Computed values

formula & case & functional & Ti 3d component of the MO hosting the attached electron after dissociation of the anion [%] & O 2p component of the MO hosting the attached electron after dissociation of the anion [%] & portion of the attached electron's MO in the fragmented anion not spanned by the occupied free-atom shells [%] & r_rms of the excess-electron orbital (fragmented anion) [angstrom] \\
\hline
gaseous Ti(OMe)4(OH2) & name: aquatetramethoxotitanium & ωB97M-V//ωB97X-D3(BJ) & 82 & 7 & 8 & 1.1 \\